triclinic NbSe2Cl2 in P-1, nanosheet, 2 monolayers by HSE06+D3 -> conduction-band effective mass 2.84 m_e
Cd4SeTe3 in Pc, neutral Cd-on-Te antisite (site 3 of 3), 32-atom cell by hybrid DFT (HSE06) -> computed largest gap near EF 0.473 eV, computed gap between the highest occupied and lowest unoccupied levels 0.000 eV
orthorhombic Ir3Co in Imm2, (100) surface plane, 6.7-Å-thick slab by DFT-PBEsol -> work function 4.91 eV
Rb2PdSe2 in Immm, Cs substituting for Rb, 1 in 16 by AM05 (remark: doubtful: it includes the strain energy of another functional's geometry) -> energy of substitution -0.08 eV
monoclinic Ba8AuIn2 in C2/m by r²SCAN+D4+SOC (remark: doubtful: it includes the strain energy of another functional's geometry) -> ΔHf -0.37 eV atom⁻¹
trigonal Sr3Ti2RhO9 in P-3m1, point defect Bi_Ti, on 1 of 6 sublattice sites by DFT (r2SCAN) -> energy of substitution 8.57 eV
monoclinic AsP3 in Cm by r²SCAN+D3(BJ) -> computed band gap 0.00 eV
rhombohedral BaAuO2 in R-3m by SevenNet-l3i5 (machine-learned potential) -> ΔHf -1.42 eV atom⁻¹
monoclinic Ta2W2Se7Te in Pm by r²SCAN+D3(BJ) -> D(E) averaged from about 0.4 eV below to about 0.4 eV above EF 0.419 states/eV per atom
cubic YScAgCu in F-43m, (110) surface plane, 7.2-Å-thick slab by HSE12 -> computed band gap 0.00 eV
orthorhombic VOF2 in Pnn2 by hybrid DFT (HSE06) (remark: doubtful) -> computed largest gap near EF 3.486 eV
orthorhombic HfZrVN3 in Imm2 by mBEEF -> net magnetic moment μ 0.37 μ_B/atom
Ca2CrNbO6 in P21/c by DFT-PBEsol (remark: not the ground state) -> conduction-band effective mass 0.75 m_e
monoclinic In2Si2O7 in C2/m by DFT-PBEsol -> computed band gap 2.85 eV
BaCa2Mg in C2/m, Y substituting for Ba, 1 in 8 by r²SCAN+SOC -> D(E) averaged from about 0.4 eV below to about 0.4 eV above EF 1.043 states/eV per atom
tetragonal TaNi2Al3 in P4/mmm, (110) surface plane, 8.1-Å-thick slab by HISS+SOC -> work function 4.68 eV
orthorhombic Hf4Zr2C3N3 in Pmm2, neutral point defect v_Hf (site 3 of 4), 24 atoms/cell by r²SCAN+SOC -> D(E) averaged from about 0.4 eV below to about 0.4 eV above EF 0.166 states/eV per atom
AgCuIn2Se4 in I-42m, (100) surface, 11.8 Å film by DFT-PBEsol -> E_vac − E_CBM 5.20 eV
Ca2Pt3ZnSi4 in P-4m2, neutral Si interstitial, 40-atom cell, from the pure elements by OFR2 (remark: doubtful: it includes the strain energy of another functional's geometry) -> formation enthalpy 2.44 eV
Pd2AgCuIn in R3m, (11-20) surface, 4.3 Å film by N12 (remark: doubtful: it includes the strain energy of another functional's geometry) -> specific surface energy 1.12 J/m2
orthorhombic Sc2Pt2Ga in Immm, (100) surface plane, 4.2-Å-thick slab by HISS+SOC -> computed band gap 0.00 eV
orthorhombic Cd2ZnSe3 in Imm2, (010) surface plane, 12.6-Å-thick slab by DFT (LDA) -> E_vac − E_VBM 5.67 eV
tetragonal Nb2MoGa2 in P4/mbm, neutral point defect Nb_Ga, 30 atoms/cell by DFT (r2SCAN) -> average displacement of first-nearest-neighbor atoms away from the defect site 0.070 Å, maximum host-atom displacement 0.193 Å
monoclinic Cd2HgTe3 in Cm, neutral point defect v_Cd (site 2 of 4), pure-element reservoirs, 36-atom supercell by PET-MAD-S 1.6 (machine-learned potential) -> formation enthalpy 2.43 eV
monoclinic Hf3Rh2CuGaAl2 in Cm, point defect Zn_Al, on 1 of 6 sublattice sites by DFT-PBEsol (remark: doubtful: the average over energy may be far from the value at the Fermi level itself, and can even change the other way) -> D(E) averaged from about 0.4 eV below to about 0.4 eV above EF 0.395 states/eV per atom
orthorhombic MgV2O4 in Imma, point defect N_O (next to 2 Mg and 2 V), on 1 of 16 sublattice sites by hybrid DFT (HSE06) -> D(E) averaged from about 0.4 eV below to about 0.4 eV above EF 0.000 states/eV per atom, net spin magnetization integrated over the cell 15 μ_B, maximum local spin moment 1.691 μ_B
ThPtAl in P-62m by hybrid DFT (HSE06) -> D(E) averaged from about 0.2 eV below to about 0.2 eV above EF 0.342 states/eV per atom
full-Heusler Co2MnGa, point defect Rh_Co, on 1 of 16 sublattice sites by DFT (r2SCAN) -> D(E) averaged from about 0.4 eV below to about 0.4 eV above EF 0.704 states/eV per atom, spin polarization ratio near the Fermi energy 16.86 %, net spin magnetization integrated over the cell 34.8 μ_B, maximum local spin moment 3.049 μ_B
In6PAs4Sb in P3m1 by DFT (LDA) -> computed gap between the highest occupied and lowest unoccupied levels 0.000 eV
tetragonal GeTe in P4/m, (001) surface plane, 9.9-Å-thick slab by AM05 -> specific surface energy 0.36 J/m2
rhombohedral Mg3Y2Cu in R-3m, point defect Ag_Cu, on 1 of 4 sublattice sites by DFT (r2SCAN) -> lattice constant a 5.871 Å, cell parameter along the c axis 14.17 Å, mean distance between the dopant and its 6 nearest neighbours 2.943 Å, ΔV_atom/V_atom 1.038 %
monoclinic Ga6NAs4Sb in Cm by r²SCAN+SOC -> D(E) averaged from about 0.4 eV below to about 0.4 eV above EF 0.086 states/eV per atom